First-principles data

| Formula | System | Method | Remark | Decimal log of the ratio of uptake rates on TiN(100) and on TiO₂ at 150 °C | Decimal log of the ratio of uptake rates on TiN(100) and on TiO₂ at 250 °C | Decimal log of the ratio of uptake rates on TiN(100) and on TiO₂ at 350 °C |
|---|---|---|---|---|---|---|
| pristine TiN(100) against an amorphous TiO₂ surface carrying 4.1 OH groups per nm² | initial uptake of TiCl4 with no inhibitor, precursor at 10 Pa | transition-state theory on r2SCAN+rVV10 (no better than guessing on published processes) | this method missed its lab check on sticking probabilities; first steps on ideal surfaces, not a film's selectivity; one patch of a glass that a learned potential made; this approach missed its lab check on selectivity; uptake on TiN(100) may be too high; uptake on TiO2 may be too high | 0.0 | 0.0 | 0.0 |